Calculated properties

ilmenite-type nickel titanate, [0001] axis strained uniaxially by -1% by B3LYP (remark: not the ground state) → lowest ω_opt(Γ) (< 0 if imaginary) 185.5 cm^-1